Calculations on a (10-17) slab of Li3SrCuTe3 (R3m) with r2SCAN+rVV10 yield a γ_surf of 0.40 J m⁻².
With HSE06, we obtain for aluminum phosphate (I-4) a calculated minimum direct band gap of 7.37 eV.
Calculations on ZnFeO2 (Fdd2) (double counting: following, kelvin: 600) with r2SCAN+DMFT at 600 K yield a relative DMFT spectral weight of the magnetic ions at the poorer gap edge (taken as 0 for no gap or a gap set by a wide band) of 0.00 %.
Calculations on Ho2Cu2O5 (Pna21) with r²SCAN yield a D_calc of 7.70 g cm⁻³ and an energy above the convex hull of competing phases of 31 meV atom⁻¹.
Calculations on W3Ge2 (C2/m) with the learned potential PET-MAD, at its own relaxed structure and not DFT's yield a MLIP-relaxed volume of 18.81 Å3/atom, a formation energy ΔE_f with structures relaxed and evaluated by a machine-learned interatomic potential of 0.102 eV/atom and an energy relative to competing phases from a machine-learning potential at its own optimized geometries of 102 meV atom⁻¹.
Calculations on Sr2MgPbO (P4/mmm) with r2SCAN+rVV10 yield a calculated band gap of 0.00 eV.
With SCAN, we obtain for ZrAuTl (F-43m) a net spin moment of 0.00 Bohr magnetons per atom.
Calculations on BaZrWN4 (P1) with r²SCAN yield an enthalpy of formation of -1.22 eV/atom.
Calculations on BiHg3Se4Br (P63mc) with r2SCAN+rVV10 yield a shear modulus of elasticity of 15 GPa and a tensile modulus of 38 GPa.
With r2SCAN+rVV10, we obtain for ScSbN (P21/m) a D_calc of 5.61 g cm⁻³, an energy above the convex hull of competing phases of 52 meV atom⁻¹, a crystal binding energy relative to isolated atoms of 5.39 eV/atom and a D(E_F) of 0.10 per eV per atom.
With HSE06+D3, we obtain for Bi2CuInO6 (P-1) an enthalpy of formation of -1.10 eV/atom.
Calculations on Ba2AlIO6 (Fm-3m) with HSE06 yield a calculated minimum direct band gap of 3.22 eV.
Calculations on Ni2Al2O5 (Pmma) with r2SCAN+U+rVV10 yield a maximum magnetic moment on an individual atom of 1.67 Bohr magnetons, a volume magnetization μ_0M of 0.00 T and an energy gain of the FM state over the most stable alternative spin configuration of -92 meV per magnetic atom.
Calculations on La2PtO5 (C2/c) with r²SCAN yield an enthalpy of formation of -2.57 eV/atom.
With r²SCAN, we obtain for Mn3FeAl4 (P4/mmm) a maximum magnetic moment on an individual atom of 3.15 Bohr magnetons, a volume magnetization μ_0M of 0.06 T, an absolute DOS spin polarization at E_F of 18 % and an energy gain of the FM state over the most stable alternative spin configuration of -38 meV per magnetic atom.
With r²SCAN, we obtain for AcNbO4 (I41/a) a calculated band gap of 4.96 eV.
Calculations on Cs2Se (Fm-3m) with diffusion Monte Carlo on cohesion (with LDA's fixed nodes) yield a DMC cohesive energy of 2.73 eV/atom. Experimentally, Cs2Se (phase not stated) has a cohesive energy of 2.85 eV per atom (heats of formation).
With PBEsol+DMFT at 600 K with a fixed double counting, paramagnetic, we obtain for MgCo4NiSi2 (P4/mmm) (double counting: fixed, bands: pbesol, kelvin: 600) a paramagnetic DMFT band gap of 0.0 eV, a mass enhancement m*/m from DFT+DMFT of 1.65, a linear specific-heat coefficient γ (DMFT, per f.u.) of 39.7 mJ/(mol K²), a maximum persistent local moment μ_loc (one Cartesian component, paramagnetic DMFT) of 0.24 Bohr magnetons and a largest DMFT instantaneous on-site magnetic moment (z component) of 1.36 Bohr magnetons.
With r²SCAN, we obtain for Fe3PdSb4 (P63/mmc) a shear modulus of elasticity of 44 GPa and a tensile modulus of 110 GPa.
Calculations on LaAu2InO4 (Cmcm) with r²SCAN yield a net spin moment of 0.00 Bohr magnetons per atom.
Calculations on Li4NbO5 (P-1) (start: HSE06) with G₀W₀@HSE06 yield a QP energy gap E_g from HSE06-based G0W0 of 2.82 eV, a smallest same-spin direct gap from G0W0 on top of HSE06 of 2.86 eV, a CBM spin splitting ΔE_CBM (G₀W₀/HSE06) of 3.99 eV and a valence band edge spin splitting (HSE06+G0W0) of 0.24 eV.
Calculations on Ga8Si (Pmma) with r²SCAN yield an enthalpy of formation of 0.14 eV/atom.
With r2SCAN+rVV10, we obtain for Cr2Bi3 (P-3m1) a net spin moment of 0.00 Bohr magnetons per atom.
With r²SCAN, we obtain for MnPdGe2 (P2/m) a maximum magnetic moment on an individual atom of 3.55 Bohr magnetons, a volume magnetization μ_0M of 0.00 T, an absolute DOS spin polarization at E_F of 0.00 % and an energy gain of the FM state over the most stable alternative spin configuration of -18 meV per magnetic atom.
With r²SCAN, we obtain for LaGa3O3 (P1) a D_calc of 6.53 g cm⁻³, an energy above the convex hull of competing phases of 68 meV atom⁻¹, a crystal binding energy relative to isolated atoms of 5.05 eV/atom and a D(E_F) of 0.10 per eV per atom.
Calculations on Ti3W4B8 (P42mc) with GGA-PBEsol yield a compression modulus of 310 GPa.
Calculations on Hf7S9 (Cm) with r2SCAN+rVV10 yield a volume per atom of 18.6 Å3/atom.
Calculations on Y2TaO5 (C2/m) with r²SCAN yield a volume per atom of 13.6 Å3/atom.
With G₀W₀@r2SCAN, we obtain for RbAg(NO3)F (P-6m2) a min. E_g^dir (G0W0, r2SCAN start) of 5.46 eV and a smallest vertical gap minus band gap by single-shot GW on r2SCAN orbitals of 0.64 eV.
With r²SCAN, we obtain for MgNbFe2P2 (P4/nmm) a net spin moment of 0.00 Bohr magnetons per atom.
Calculations on In2RuMoSe6 (P1) (non-spin-polarized) with r2SCAN+rVV10 yield a D_calc of 6.13 g cm⁻³ and a crystal binding energy relative to isolated atoms of 4.01 eV/atom.
With r²SCAN, we obtain for Y2CrZrO6 (P21/c) a maximum magnetic moment on an individual atom of 3.03 Bohr magnetons, a volume magnetization μ_0M of 0.00 T and an energy gain of the FM state over the most stable alternative spin configuration of -6 meV per magnetic atom.